Simulation summary

| formula | space group | theory | result |
|---|---|---|---|
| SnGeSi5C3 | Cm | r²SCAN | avg. distance from Si to its 4 NNs 2.188 angstrom; avg. distance from C to its 4 NNs 2.017 angstrom |
| monoclinic ordered Si<sub>0.125</sub>Ge<sub>0.875</sub> | Cm | r²SCAN | avg. distance from Si to its 4 NNs 2.416 angstrom; avg. distance from Ge to its 4 NNs 2.445 angstrom |
| monoclinic ordered Hf<sub>0.5</sub>Ti<sub>0.5</sub>NiSi<sub>0.75</sub>Ge<sub>0.25</sub> | Cm | HSE | avg. distance from Si to its 4 NNs 2.447 angstrom; avg. distance from Ge to its 4 NNs 2.446 angstrom |
| triclinic ordered Y<sub>2</sub>Si<sub>0.75</sub>Ge<sub>1.25</sub>O<sub>7</sub> | P1 | HSE | avg. distance from Si to its 4 NNs 1.639 angstrom |